Computed values

## Si (Fd-3m) with Se on 1.56% of the Si sites (7.7×10²⁰ cm⁻³), periodic array of neutral dopants, at the undoped r2SCAN lattice, no spin-orbit coupling
HSE06 on r2SCAN geometries results
remark: not checked against measurements; its carriers are neither clearly free nor bound
calculated eigenvalue gap between occupied and empty bands of the doped system on the k-mesh used: 0.024 eV

## gas-phase dissociative ionization e⁻ + MoCpMe2 → MoMe2⁺ + Cp + 2 e⁻
CCSD(T)//ωB97X-D3(BJ) results
remark: not checked against measurements; a ground state's spin is unsure
thermochemical reaction threshold ΔE(0 K): 10.96 eV

## intermediate in the gas-phase exchange of ligands between WH3Cl2 and AlH3 to give WH4Cl and AlH2Cl, doublet, with both the old and the new bonds
r2SCAN-D4//ωB97X-D3(BJ) results
remark: not checked against measurements; strong spin-orbit coupling is left out
relative enthalpy at 298 K (vs. separated reactants): -146.7 kJ mol⁻¹

## a-InGaZnO (In:Ga:Zn = 5:1:6), In atom (bonded to 6 O; 3.74 Å from the defect) at an O vacancy holding two H (charge 0; as two H on metals; the missing O was bonded to 1 In and 2 Zn; nearest metals Zn at 1.9 Å, In at 2.1 Å, Zn at 2.1 Å, Zn at 2.8 Å and Zn at 3.0 Å)
LAK on r2SCAN geometries results
remark: such values missed their lab check, which had only other elements; a learned potential made the glass; includes a lasting rearrangement of the glass
C_Q(¹¹⁵In): 120 MHz

## amorphous In-Ga oxide (In:Ga = 1:5), O atom (of a hydroxyl; neighbours Ga at 1.95 Å (which has 5 O), In at 2.20 Å (6 O); H at 0.969 Å; 0.97 Å from the defect) at interstitial H (charge -1; as a hydroxyl; nearest metals Ga at 2.5 Å, In at 2.7 Å, Ga at 2.7 Å, Ga at 2.9 Å and Ga at 2.9 Å)
r²SCAN results
remark: such values missed their lab check; a learned potential made the glass; metals trap two of the electrons, and in HSE06 such forms are almost never as stable as charge +1; the sign means little, as η is near 1
NQCC C_Q for ¹⁷O: 7.00 MHz
asymmetry parameter η of the electric field gradient tensor: 0.87

## CoSi2 (Fm-3m), cleavage on the (210) plane, fluorite-type structure, cut between atomic planes 0.59 Å apart, with Co outermost on one side and Si on the other
RPBE on rescaled r2SCAN geometries results
remark: not checked against measurements; may be of another magnetic state
relaxed work of separation W_sep in the 1×1 surface cell (both surfaces combined): 3.49 J/m2
unrelaxed work of separation (both surfaces combined): 3.78 J/m2
rigid-block cohesive strength estimated at the separation of maximum traction in r2SCAN: 25.8 GPa

## wurtzite AlN, S_{N}–Sc_{Al} complex, charge 0, spin 1/2, about Cs symmetry, nucleus: S with 3 Al at 2.19 Å and 1 Sc at 2.39 Å, part of the defect, 2.39 Å from the atom with the most spin
PBEsol on HSE06 geometries results
e²Qq/h of ³³S: 4.11 MHz
net unpaired spin inside the atomic Voronoi polyhedron: 0.072 electrons

## bixbyite Sc2O3, N_{O}–V_{Sc} complex, in its lowest form at each charge
HSE results
remark: it may have changed its form; not checked against measurements
change in defect formation energy at -2% biaxial strain in the (001) plane, most favorable orientation, charge state +4, Fermi level at the VBM: 358 meV
change in defect formation energy at +2% biaxial strain in the (001) plane, most favorable orientation, charge state +4, Fermi level at the VBM: -101 meV

## tantalum nitride (TaN) (P-6m2, No. 187), Os diffusing by the vacancy mechanism, on N's site, paired with a vacancy of N
r²SCAN results
Q_Bader(Os), lowest-energy state: -1.64 e
Os magnetic moment in the lowest-energy configuration: 0 μB
relaxation volume Ω_rel of the lowest-energy state: 17.4 Å³
shortest Os–N interatomic distance in the most stable configuration: 2.24 angstrom
shortest Os–Ta interatomic distance in the most stable configuration: 2.29 angstrom

## intermediate in the gas-phase oxidative addition of SiH2Cl2 to IrCl3 to give IrH(SiHCl2)Cl3, triplet, with both the old and the new bonds
ωB97M-V//ωB97X-D3(BJ) results
remark: not checked against measurements; strong spin-orbit coupling is left out
relative enthalpy at 298 K (vs. separated reactants): -67.6 kJ mol⁻¹

## V_O centre in the near-interface region of the SiO2/4H-SiC(1-100) system, 4.4 Å into the amorphous SiO2 from interface 1, at a site bonded to 2 Si
TASK results
remark: one site in one model; the same calculation in HSE06 missed its lab check
Et − Ev (+2/0), 4H-SiC: 0.17 eV

## V2AlC (P63/mmc), Ca migration by the vacancy mechanism, on Al's site, paired with a vacancy of Al
r²SCAN results
remark: this method missed its lab check; an upper bound; diffusion in real samples may be far faster
diffusion activation energy at the equilibrium vacancy concentration, bulk Al reference: 3.59 eV

## C2H4 on hydroxylated bixbyite Y2O3(111) with 3.1 bridging OH per nm², coverage 0.52 per nm², intact
r2SCAN+rVV10 results
closest bonding distance of adsorbate C to surface Y: 3.06 angstrom
largest change in C-H bond length on adsorption: 0.006 angstrom
maximum adsorption-induced C–C bond length change: 0.005 angstrom

## amorphous In-Ga-Zn oxide (In:Ga:Zn = 1:4:1), O atom (neighbours Ga at 1.81 Å (which has 4 O), Ga at 1.90 Å (3 O), Ga at 2.04 Å (5 O); 2.89 Å from the defect) at an O vacancy (charge 0; the missing O was bonded to 1 In and 2 Ga; nearest metals Ga at 1.3 Å, Ga at 1.6 Å, In at 2.2 Å, In at 3.4 Å and Ga at 3.4 Å)
r2SCAN with a full core hole results
remark: such values missed their lab check; a learned potential made the glass
ΔE_onset (O K-edge XAS, relative to the same atom without the defect): -0.08 eV
O K-edge absorption centroid shift relative to the same atom without the defect: 0.10 eV

## transition state of the gas-phase ligand exchange MoHCp(CO)3 + AlCl3 → MoCpCl(CO)3 + AlHCl2, singlet path
ωB97X-D3(BJ) results
d(Mo–H) of the breaking bond: 2.50 angstrom
MBO of the breaking Mo–H bond: 0.18
d(Al–Cl) of the breaking bond: 2.20 angstrom
MBO of the breaking Al–Cl bond: 0.79
r(Mo–Cl) for the bond being formed: 2.90 angstrom
Mayer bond order of the developing molybdenum–chlorine bond: 0.35

## bare monoclinic ZrO2(-111), surface Zr atom (bonded to 6 O, and to O of the adsorbate; 1.4 Å below the adsorbate-free surface's top heavy atom; one of 2 alike) beside reacted dicobalt hexacarbonyl tert-butylacetylene (rearranged), coverage 0.75 per nm²
HSE06 ΔSCF on r2SCAN+rVV10 geometries results
remark: its lab check passed, but had no case like this; its calibration, in a metal, may not carry over; other products may be lower; less sure for a transition metal in a compound
BE(Zr 3d5/2) relative to E_vac of the surface prior to adsorption (single-line experimental calibration): 186.87 eV

## a 2-atom Ir cluster on W(110), with half a layer of O in threefold hollows (2×1), lowest form found, including any reaction with the surface
GGA-PBEsol results
remark: the same calculation in r2SCAN+rVV10 missed its lab check; it reacts with the surface, and a lower structure may well be missing
energy per atom to break the cluster up completely into isolated adatoms on the surface: 0.07 eV
E_form per atom (vs. bulk metal): 0.76 eV

## CH3OH* → CH3O* + H* on Ru(10-15) with 1.2 2,3-dimethylbutadiene molecules per nm² preadsorbed, 1.69 nm² cell, dmbd: 2,3-dimethylbutadiene
RPBE//rev-vdW-DF2 results
remark: the clean surface's cell may differ in width
change in apparent activation energy relative to the clean surface, both measured from the gas phase: 0.15 eV

## PH2 adsorbed on Al/Cu-terminated θ-CuAl2(101)
RPBE//rev-vdW-DF2 results
remark: the same calculation in rev-vdW-DF2 missed its lab check
energy of formation from PH3(g) and H2(g): -0.40 eV

## zinc-blende GaP (F-43m), Cd on Ga's site next to O on P's site, charge -2
r²SCAN results
average Bader charge of 2 P atoms 4.3 Å from the defect center: -0.81 e
average Bader charge of 2 P atoms 4.4 Å from the defect center: -0.81 e
Bader charge on a single Ga atom at 4.4 Å from the defect centre: 0.80 e
average Bader charge of 2 Ga atoms 4.5 Å from the defect center: 0.79 e

## gas-phase proton-transfer reaction Ni(CH2CHCH2)2 + CH3CH2OH → Ni(CH2CHCH2)(CH3CH2O) + CH3CHCH2
ωB97M-V//ωB97X-D3(BJ) results
remark: this method missed its lab check on transition metals' reaction enthalpies
298 K reaction enthalpy: 62.0 kJ mol⁻¹
ΔGr at 1 bar and 100 °C: 51.0 kJ mol⁻¹
ΔGr at 1 bar and 200 °C: 49.1 kJ mol⁻¹
ΔGr at 1 bar and 300 °C: 47.4 kJ mol⁻¹
ΔGr at 1 bar and 400 °C: 46.0 kJ mol⁻¹

## 4H-SiC (P63mc, No. 186), Cl_{C}–Mg_{Si} complex, 4H polytype, charge 0, spin 1/2, on the hexagonal site of C and the quasi-cubic site of Si, about C1 symmetry, nucleus: C with 4 Si at 1.83 to 1.90 Å, 1.83 Å from the atom with the most spin, the lower in isotropic coupling's size of 2 such
HSE results
A(¹³C) principal value (smallest in magnitude): 22.3 MHz
¹³C hyperfine principal value A2 (intermediate in magnitude): 22.6 MHz
principal ¹³C hyperfine coupling constant of largest magnitude: 29.0 MHz
part of the ¹³C hyperfine constant a_iso due to core-electron spin polarization: -0.57 MHz

## zircon-type ZrSiO4, V_{O}–H_{i} complex, charge 0, spin 1/2, about Cs symmetry, nucleus: Si with 4 O at 1.63 Å, 3.62 Å from the atom with the most spin
HSE results
remark: this charge is never the stable one; the isotropic part lacks core polarization
²⁹Si Fermi contact term: -33.6 MHz
axial component b of the ²⁹Si hyperfine tensor (A∥ = a + 2b): -0.81 MHz

## amorphous SiO2 with a surface OH concentration of 4.1 × 10¹⁴ cm⁻², etch step (*O)2SiF(OH) + HF(g) + NH3(g) → (*O)2SiF2 + H2O(g) + NH3(g) (HF replacing OH, with NH3 as the proton's relay), at a site where one Si atom starts bonded to F at 1.59, O at 1.59, O at 1.61, O at 1.63 Å, 1.45 nm² cell
ωB97M-V//r2SCAN+rVV10 with a CCSD(T) cluster correction results
remark: not checked against measurements; a proton is already shared or passed in the adsorbed state; one patch of a glass that a learned potential made; one site of one small amorphous model; the reference surface relaxed to a lower form; the surface is metastable, as it has a lower form
co-adsorption energy of both molecules before reaction (negative if bound): -1.38 eV